rhombohedral SnHg$_2$ZnTe$_4$ in R3m
functional: PET-MAD-S 1.6 (machine-learned potential)
volume: 36.0 Å³/atom

tetragonal Cd$_2$OTe in I$\bar{4}$2d, biaxially strained by +0.75% in the (100) plane
functional: r2SCAN
energy relative to the unstrained cell: 0.324 meV/atom
mean in-plane stress, positive in tension: 0.317 GPa